First-principles data

RPBE run on HfTiWN3 [P3m1] finished: density of states within about 0.2 eV of the Fermi level = 0.474 states/eV per atom
PET-OMat-S (machine-learned potential) run on CrLaO2S [P4/mmm] (remark: not the ground state; without LO-TO splitting) finished: highest zone-center phonon frequency = 460 cm⁻¹